Simulation summary

Within RPBE//r²SCAN+rVV10, bare TiO2-terminated tetragonal SrTiO3(001) after adsorption of 7.4 HF per nm² (1.21 nm² supercell) (remark: a rebuilt layer, which a real surface needn't reach) is found to have a change in vacuum level on surface modification, aligned to the potential in the slab interior of 0.05 eV.
Within RPBE//r²SCAN+rVV10, surface-hydroxylated m-ZrO2(001) having 7.5 bridging hydroxyls (OH) per nm² and then taking up 3.7 HCl/nm² (1.07 nm² supercell) is found to have a change in vacuum level on surface modification, aligned to the potential in the slab interior of 1.32 eV.
Within HSE06//r²SCAN+rVV10, initially bare 4H-SiC(11-20), after adsorbing 7.5 HCl per nm² (1.07 nm² cell) (remark: r2SCAN+rVV10 missed its lab check on level shifts) is found to have a change in vacuum level on surface modification, aligned to the potential in the slab interior of 0.52 eV.
Within rev-vdW-DF2//r²SCAN+rVV10, α-quartz SiO2(10-10) with 7.6 vicinal silanols per nm², after replacing 5.3 OH per nm² by Cl (1.31 nm² supercell) is found to have a change in vacuum level on surface modification, aligned to the potential in the slab interior of 0.13 eV.
Within rev-vdW-DF2//r²SCAN+rVV10, hydroxyl-covered MgO(111) with a starting bridging OH coverage of 13.1 nm⁻², after HCl adsorption to 2.2 nm⁻² (0.92 nm² supercell) is found to have a change in vacuum level on surface modification, aligned to the potential in the slab interior of 2.54 eV.
2.4 O per nm² adsorbed on fully H-capped Ge(111) (one H on every topmost Ge) (1.25 nm² supercell) was studied in RPBE//r²SCAN+rVV10 (remark: r2SCAN+rVV10 missed its lab check on level shifts), where its change in vacuum level on surface modification, aligned to the potential in the slab interior equals 0.17 eV.
OH/H2O-terminated AlN(0001) (3:1, one ligand on every top Al) after HF adsorption at 8.0 nm⁻² (1.00 nm² supercell) was studied in r²SCAN+rVV10 (remark: a rebuilt layer, which a real surface needn't reach; the polar slab has an unscreened field; the starting surface has a lower form), where its change in vacuum level on surface modification, aligned to the potential in the slab interior equals 0.26 eV.
Within RPBE//r²SCAN+rVV10, diamond(100)-(2×1), with one H on each dimer atom, after replacing 1.0 H per nm² by Cl (1.01 nm² cell) (remark: r2SCAN+rVV10 missed its lab check on level shifts) is found to have a change in vacuum level on surface modification, aligned to the potential in the slab interior of 0.40 eV.
Within RPBE//r²SCAN+rVV10, surface-fluorinated bixbyite Y2O3(111) (3.1 × 10¹⁴ bridging F/cm²) after HF uptake of 3.1 × 10¹⁴ cm⁻² (1.94 nm² supercell) (remark: a rebuilt layer, which a real surface needn't reach) is found to have a change in vacuum level on surface modification, aligned to the potential in the slab interior of -1.01 eV.
Within r²SCAN+rVV10, monolayer H-terminated Si(110) (one H per top Si atom) after adsorbing 3.2 HCl molecules per nm² (1.25 nm² supercell) (remark: a rebuilt layer, which a real surface needn't reach; this method missed its lab check on level shifts) is found to have a change in vacuum level on surface modification, aligned to the potential in the slab interior of 0.56 eV.